DFT results

Q: What does PBEsol give for the band of the Ge-H stretch of GeH bonded to Ge and two Si (one mode per cell) at the reacting site after the step SiH4(g) → SiH3* + H* (at two bonded surface atoms (bare Ge and bare Ge)) on otherwise H-terminated Si(110) (cell area 1.3 nm²) (remark: the product may have lower forms)?
A: The harmonic vibrational frequency is 1997 cm⁻¹.